DFT-r2SCAN run on tetragonal ordered Sn0.5Ge0.5O2 (I-4m2, #119), -1.6% (001) biaxial strain finished: energy relative to the unstrained cell = 5.623 meV/atom, mean in-plane stress, positive in tension = -4.495 GPa
EAM (force field) run on fcc Au, (111) biaxial strain, ε∥ = +3%, ε⊥ = 0 finished: energy relative to the unstrained cell = 30.31 meV/atom, mean in-plane stress, positive in tension = 8.652 GPa